Simulation summary

PBEsol on HSE06 geometries gives a pair made of Sc on the Si site and antisite C on the Si sublattice in 4H-silicon carbide (4H polytype, charge 0, spin 1/2, on the hexagonal site of Si and the quasi-cubic site of Si, about Cs symmetry, nucleus: C with 3 Si at 1.86 to 1.87 Å, with the most spin) an isotropic ¹³C hyperfine coupling a of 65.5 MHz, an axial ¹³C hyperfine coupling b (A∥ = a + 2b) of 51.6 MHz and a net spin on the atom (in its Voronoi cell) of 0.588 electrons.
PBEsol on HSE06 geometries gives a pair made of substitutional Si and substitutional Mg in diamond (carbon) (charge +1, spin 1/2, about Cs symmetry, nucleus: C with 3 C at 1.52 to 1.54 Å and 1 Si at 1.82 Å, 3.0 Å from the atom with the most spin, mean of 2 alike) (remark: probably depends on the cell's size) an isotropic ¹³C hyperfine coupling a of 1.85 MHz, an axial ¹³C hyperfine coupling b (A∥ = a + 2b) of 2.44 MHz and a net spin on the atom (in its Voronoi cell) of 0.018 electrons.